DFT results

At the DFT (r2SCAN) level, MgCu7 (space group Fm-3m) (remark: metallic, and in good metals electrons carry most of the heat) shows a bulk over shear modulus of 2.89, a longitudinal sound speed of 4.95 km/s, a transverse sound speed of 2.41 km/s, a mean sound speed of 2.71 km/s, a Debye temperature of 351 K and a minimum lattice thermal conductivity of 1.0 W/(m K).
At the DFT (r2SCAN) level, trigonal Gd2YN3 (space group P-3m1) shows a bulk over shear modulus of 1.37, a longitudinal sound speed of 6.28 km/s, a transverse sound speed of 3.82 km/s, a mean sound speed of 4.22 km/s, a Debye temperature of 507 K and a minimum lattice thermal conductivity of 1.3 W/(m K).
At the DFT (r2SCAN) level, tetragonal Ti2CuZn5 (space group I4/mmm) (remark: metallic, and in good metals electrons carry most of the heat) shows a bulk over shear modulus of 1.95, a longitudinal sound speed of 5.25 km/s, a transverse sound speed of 2.90 km/s, a mean sound speed of 3.23 km/s, a Debye temperature of 397 K and a minimum lattice thermal conductivity of 1.0 W/(m K).
According to DFT (r2SCAN), tetragonal TiWRh6 (space group P4/mmm) (remark: metallic, and in good metals electrons carry most of the heat) has a bulk over shear modulus of 1.67, a longitudinal sound speed of 6.35 km/s, a transverse sound speed of 3.66 km/s, a mean sound speed of 4.07 km/s, a Debye temperature of 502 K and a minimum lattice thermal conductivity of 1.3 W/(m K).